DFT results

crystal	space group	system	functional	remark	result	measured
NiAs-type BaO(10-10) slab	-	16.2 Å film	mBEEF	-	calculated lowest direct bandgap 1.120 eV	bulk BaO (NaCl type, Fm-3m): smallest direct gap 3.98 eV (single crystal, 2 K, direct gap at X point)
Pt4AgCu5	-	(101)-cut slab, about 8 Å thick ({501} on the underlying tetragonal axes), with Ni for the outermost Cu	DFT-r2SCAN	doubtful	E_vac − EF 4.8 eV	-
In6AlP5Sb2	P1, No. 1	neutral V_In center (site 1 of 6), 28-atom cell	DFT-PBEsol	-	calculated E_LUMO − E_HOMO 0.000 eV	-
WPtAu(110) slab	P4/nmm, No. 129	9.8 Å film	vdW-DF3-opt2	-	DOS near EF (about ±0.2 eV) 0.626 states/eV per atom	-
Ti9In3O2	P-3m1	Nb substituting for Ti (13-fold site), 1 in 18	PET-OMat-S (machine-learned potential)	-	substitution energy E_sub 0.5 eV	-
RhPtAl2	Cmmm, No. 65	-	DFT-r2SCAN	-	DOS near EF (about ±0.4 eV) 0.302 states/eV per atom	-
Ca3Mg2Ga(100) slab	Cmmm, No. 65	8.0 Å film	DFT-r2SCAN	-	DOS near EF (about ±0.2 eV) 0.803 states/eV per atom	-
Nb2C	Pbcn	Ta substituting for Nb, 1 in 16	rev-vdW-DF2	-	DOS near EF (about ±0.4 eV) 0.550 states/eV per atom	-